r²SCAN gives a neutral manganese antisite on the iron site (site 4 of 4) in tetragonal MnFe₉Co₂ (P4/mmm) (supercell of 24 atoms) a mean outward NN displacement Δr around the defect of 0.032 Å and a largest displacement of a host atom of 0.032 Å.

MS2 predicts that a 2D sheet of trigonal SnBr₂ (P-3m1) (number of layers: 4) has an IP of 6.38 eV.

r²SCAN+rVV10 predicts that zinc incorporated on the palladium sublattice in tetragonal SrPdAgGe₂ (I-4m2) (1/5 substitution) has a substitutional energy of 0.53 eV.

GGA-PBEsol predicts that tetragonal VNi₈ (I4/mmm) has a formation enthalpy of -0.14 eV atom⁻¹.

PET-OMat-S (machine-learned potential) predicts that the neutral gallium vacancy (site 3 of 6) in monoclinic Ga₆NAs₄Sb (Cm) (vs. pure elements, 36 atoms/cell) has a ΔEf of 1.38 eV.

GGA-PBEsol gives tetragonal NbAu₄ (I4/mmm) (remark: without LO-TO splitting) an ω_max(Γ) of 208 1/cm.

GGA-PBEsol gives orthorhombic La₂Ru₃CoGa₄ (C222) (remark: doubtful: the average over energy may be far from the value at the Fermi level itself, and can even change the other way) a density of states within about 0.4 eV of the Fermi energy of 0.736 states/eV per atom.

GGA-PBEsol gives orthorhombic ScTa₅Nb₃ (Imm2) a V/N of 18.1 A^3/atom.